Br8 Ce1 [#15] by r2SCAN+rVV10 → formation energy from the elements -0.93 eV per atom
In1 Pd1 Ti1 [#63] by r2SCAN → Ti 3d PDOS per atom integrated over occupied states 2.8, occupied Ti 3d band center relative to the Fermi level -1.75 eV, Pd 4d PDOS per atom integrated over occupied states 9.3, occupied Pd 4d band center relative to the Fermi level -3.56 eV, In 5s PDOS per atom integrated over occupied states 1.1, occupied In 5s band center relative to the Fermi level -6.47 eV